Calculated properties

- cubic GaP, O-vacancy pair (OP–VGa), charge -1, spin 1/2, about C1 symmetry, nucleus: P with 4 Ga at 2.36 to 2.41 Å, 7.44 Å from the atom with the most spin: HSE (remark: the isotropic part lacks core polarization) eigenvalue of A(³¹P) closest to zero 16.6 MHz, ³¹P A-tensor principal component of second-largest magnitude 17.4 MHz, ³¹P principal hyperfine coupling constant (largest in magnitude) 55.0 MHz
- ZB InP, In-on-P antisite (InP), charge 0, spin 1, about C3v symmetry, nucleus: P with 4 In at 2.55 to 2.56 Å, 8.37 Å from the atom with the most spin, mean of 6 alike: HSE (remark: the isotropic part lacks core polarization) eigenvalue of A(³¹P) closest to zero 5.19 MHz, ³¹P A-tensor principal component of second-largest magnitude 5.26 MHz, ³¹P principal hyperfine coupling constant (largest in magnitude) 14.5 MHz